{"formula": "RbGdSeS", "sg": "P2/m", "xc": "LDA+U+SOC", "hole mass (harmonic mean over directions) [m_e]": 0.407, "largest spin moment on one atom [μB]": 6.834, "largest orbital moment on one atom, in size [μB]": 0.013}
{"formula": "C5H12Cl2N4OZn", "sg": "P-1", "case": "at 1.5 GPa", "xc": "HSE06+D3(BJ)", "remark": "doubtful", "hole mass (harmonic mean over directions) [m_e]": 4.364}
{"formula": "tetragonal LiYO2", "sg": "I41/amd", "xc": "PBEsol", "remark": "doubtful", "hole mass (harmonic mean over directions) [m_e]": 0.905}
{"formula": "InSc4N5", "sg": "R-3m", "xc": "r2SCAN", "hole mass (harmonic mean over directions) [m_e]": 0.400}
{"formula": "silicon(IV) oxide (SiO2)", "sg": "P21", "xc": "r²SCAN+D3(BJ)", "remark": "doubtful", "hole mass (harmonic mean over directions) [m_e]": 2.553}
{"formula": "α-AgGaO2", "sg": "R-3m", "case": "+1.5% biaxial strain in the (0001) plane", "xc": "PBEsol", "hole mass (harmonic mean over directions) [m_e]": 0.779, "energy relative to the unstrained cell [meV/atom]": 4.480, "mean in-plane stress, positive in tension [GPa]": 4.217}
{"formula": "RbKP6", "sg": "P4/mcc", "xc": "r2SCAN", "remark": "doubtful", "hole mass (harmonic mean over directions) [m_e]": 0.606}
{"formula": "platinous sulfide (PtS)", "sg": "P42/m", "case": "shear strain of +0.75% between the [100] and [001] directions", "xc": "PBEsol", "remark": "doubtful: the gap is so narrow that the bands may be inverted", "hole mass (harmonic mean over directions) [m_e]": 0.620}
{"formula": "2H-stannic sulfide", "case": "shear strain of +3.6% between the [1-100] and [11-20] directions", "xc": "GLLB-SC", "remark": "doubtful", "hole mass (harmonic mean over directions) [m_e]": 0.631}
{"formula": "C14H18Br2At2N2", "sg": "P-1", "xc": "r2SCAN", "remark": "doubtful", "hole mass (harmonic mean over directions) [m_e]": 3.726}
{"formula": "NaScO2", "sg": "R-3m", "case": "keeping the NaYbO2 lattice", "xc": "PBEsol", "remark": "doubtful", "hole mass (harmonic mean over directions) [m_e]": 2.169}
{"formula": "MgZn4SSe4", "sg": "R3m", "case": "-0.75% biaxial strain in the (10-10) plane", "xc": "PBEsol", "hole mass (harmonic mean over directions) [m_e]": 0.321, "energy relative to the unstrained cell [meV/atom]": 0.956, "mean in-plane stress, positive in tension [GPa]": -0.826}
{"formula": "oxygen (O)", "sg": "C2/m", "xc": "r²SCAN+D3(BJ)", "remark": "doubtful", "hole mass (harmonic mean over directions) [m_e]": 2.034}
{"formula": "Ba3Sc2Cu2O5S2", "sg": "I4/mmm", "case": "+1% isotropic strain within the (110) plane", "xc": "r2SCAN", "hole mass (harmonic mean over directions) [m_e]": 1.287, "energy relative to the unstrained cell [meV/atom]": 1.585, "mean in-plane stress, positive in tension [GPa]": 1.723}
{"formula": "LiGa2PSe2", "sg": "I-4m2", "xc": "PBEsol", "hole mass (harmonic mean over directions) [m_e]": 0.381, "shear modulus (Hill average) [GPa]": 23.04, "Young's modulus (Hill average) [GPa]": 59.93, "elastic constant C11 [GPa]": 110.0, "elastic constant C12 [GPa]": 16.39}
{"formula": "C18H4F4N4Se4", "sg": "P-1", "case": "keeping the C18H4F4N4S4 lattice", "xc": "r²SCAN+D4", "hole mass (harmonic mean over directions) [m_e]": 2.018}
{"formula": "dicalcium germanate (Ca2GeO4)", "sg": "Ama2", "xc": "LDA", "hole mass (harmonic mean over directions) [m_e]": 1.125}
{"formula": "Ba3GeO4", "sg": "P4/mmm", "xc": "r2SCAN", "hole mass (harmonic mean over directions) [m_e]": 0.410, "median energy of the optical transitions [eV]": 5.442}
{"formula": "WMoS3Se", "case": "sheet, uniaxial strain εyy = +2%, y in-plane and ⊥ shortest lattice vector", "xc": "HSE06", "remark": "doubtful", "hole mass (harmonic mean over directions) [m_e]": 0.424}
{"formula": "BaCdTiSe4", "sg": "P21/m", "case": "+2% isotropic strain within the (100) plane", "xc": "r2SCAN", "hole mass (harmonic mean over directions) [m_e]": 1.170, "energy relative to the unstrained cell [meV/atom]": 2.351, "mean in-plane stress, positive in tension [GPa]": 0.666}
{"formula": "trimagnesium dinitride (Mg3N2)", "sg": "P-3m1", "xc": "BLYP", "hole mass (harmonic mean over directions) [m_e]": 0.425}
{"formula": "WPbO4", "sg": "P213", "case": "keeping the WSnO4 lattice", "xc": "r2SCAN", "hole mass (harmonic mean over directions) [m_e]": 4.344}
{"formula": "CsBiSSe", "sg": "R3m", "case": "-1.6% isotropic strain within the (0001) plane", "xc": "LDA", "remark": "doubtful", "hole mass (harmonic mean over directions) [m_e]": 0.588}
{"formula": "alpha-cristobalite-like CO2", "sg": "P41212", "xc": "vdW-DF-cx", "hole mass (harmonic mean over directions) [m_e]": 1.422}